{"formula": "Na2ZnSnSe4", "sg": "Fmm2", "xc": "SOGGA", "enthalpy of formation [eV atom⁻¹]": -0.68}
{"formula": "CrVCo₄Al₂", "sg": "R-3m", "xc": "PBEsol", "atomic volume [Å3/atom]": 11.4}
{"formula": "SrCaSn₂O₆", "sg": "P4/mmm", "xc": "AM05", "atomic volume [Å3/atom]": 13.5}
{"formula": "tetracyanoethylene", "sg": "P2₁/c", "case": "-0.8% equibiaxial strain in (010)", "xc": "DD-RSH-CAM", "calculated smallest valence-to-conduction band gap at the same k-point [eV]": 4.494}
{"formula": "Mg₃Pd₃P₄", "sg": "P-43m", "xc": "MACE-MPA-0 (machine-learned potential)", "remark": "without LO-TO splitting", "highest phonon wavenumber at q = 0 (without LO–TO splitting) [cm⁻¹]": 313}
{"formula": "Mg2BeCd3Se6", "sg": "P3m1", "xc": "PBEsol", "atomic volume [Å3/atom]": 25.7}
{"formula": "Ba₆NiCu", "sg": "P-31c", "xc": "LDA", "enthalpy of formation [eV atom⁻¹]": 0.02}
{"formula": "K2SnI6", "sg": "Fm-3m", "xc": "r2SCAN", "density [g/cc]": 4.053, "average nearest-neighbor distance [angstrom]": 3.146, "a [angstrom]": 11.62, "average I-site bond length (first coordination sphere) [angstrom]": 2.871}
{"formula": "carbon disulfide", "sg": "R-3m", "xc": "rVV10", "direction-averaged hole mass mh (harmonic mean) [mₑ]": 0.906, "elastic tensor component C11 [GPa]": 13.24, "elastic tensor component C12 [GPa]": 8.84, "elastic tensor component C13 [GPa]": 1.00, "elastic tensor component C33 [GPa]": 35.38}
{"formula": "Ge₂SeTe", "sg": "Pmn2₁", "xc": "LDA", "CBM effective mass [mₑ]": 0.32}
{"formula": "Cu₃Co₅", "sg": "Pmm2", "xc": "PBEsol", "atomic volume [Å3/atom]": 10.7}
{"formula": "CoC₄N₂H₄I₂", "sg": "Cmmm", "xc": "HSE06", "remark": "doubtful", "calculated band gap Eg [eV]": 1.47}